| Crystal | Space group | System | Method | Remark | Result |
|---|---|---|---|---|---|
| BaAl4O7 | No. 15 | - | hybrid DFT (HSE06) | - | lattice constant a 13.22 Å; lattice constant b 9.234 Å; lattice constant c 5.617 Å |
| MgScZr | No. 129 | neutral scandium-on-zirconium antisite, 24-atom simulation cell | DFT (r2SCAN) | - | density of states within about 0.4 eV of the Fermi level 0.916 states/eV per atom |
| Ce5Si3 | I4/mcm | Ga substituting for Si (10-fold site), 1 in 12 | DFT-PBEsol | - | lattice constant a 7.645 Å; lattice constant c 12.59 Å; mean distance from the doped site to its 10 nearest neighbours 3.105 Å; change in volume per atom 0.402 % |
| Sc6AlN7 | C2/m | neutral N vacancy (site 3 of 4), 42-atom cell, from the pure elements | PET-OMAD-S+D3(BJ) (machine-learned potential) | - | formation energy 4.2 eV |
| Ag6Sn5 | No. 15 | neutral silver interstitial, tin-rich, 44 atoms/cell | vdW-DF-cx | doubtful: it includes the strain energy of another functional's geometry | formation energy -0.2 eV |
| Ge3SeTe2 | No. 156 | (11-20) slab, 4.1 Å thick | hybrid DFT (HSE06) | - | computed smallest direct gap 1.515 eV |
| VPtB | No. 63 | (001) slab, 5.8 Å thick | r2SCAN+SOC | doubtful: it includes the strain energy of another functional's geometry | surface energy 2.8 J/m2 |
| SrPd2Al | No. 194 | - | DFT (r2SCAN) | - | volume 22 Å³/atom |